First-principles data

With r2SCAN+rVV10, we obtain for GaAlAsP (space group R3m) an equilibrium morphology flatness of 1.01.

With DFT (r2SCAN), we obtain for InB3O6 (space group C2) an equilibrium morphology flatness of 1.1.